Simulation summary

Crystal & Symmetry & System & Method & Remark & Result & experiment \\
\hline
PtNiSi2 & P4mm & - & DFT (PBEsol) & - & enthalpy of formation -0.57 eV/atom & - \\
ordered Nb0.5Ta0.5Si & #25 & - & DFT (PBEsol) & - & lattice parameter a 3.235 angstrom; lattice constant b 3.981 angstrom; lattice parameter c 4.855 angstrom & - \\
ordered Ba0.5Sr0.5Zr0.5Ti0.5O3 & #47 & - & PBE+U & - & effective mass of electrons 0.61 m_0 & - \\
wurtzite CdTe & #186 & (10-10)-oriented surface, film 15.9 angstroms in thickness & r2SCAN meta-GGA & - & VBM depth below vacuum 5.54 eV & CdTe (F-43m): ionisation energy = 5.9 eV (photoemission threshold) \\
NbCo3 & P63/mmc & (0001) surface, 8.3 Å film & DFT (PBEsol) & doubtful: it includes the strain energy of another functional's geometry & surface formation energy 3.01 J m-2 & - \\
ordered Sn0.8Ge0.2Se0.2Te0.8 & #160 & (11-20)-oriented surface, film 6.5 angstroms in thickness & AM05 & doubtful: it includes the strain energy of another functional's geometry & surface formation energy 0.38 J m-2 & - \\
ordered AlP0.5As0.5 & #8 & - & r2SCAN meta-GGA & - & lattice parameter a 13.06 angstrom; lattice constant b 3.942 angstrom; lattice parameter c 11.14 angstrom & - \\
HfTa2Ge2Si4 & #21 & - & DFT (PBEsol) & - & K0 172 GPa & - \\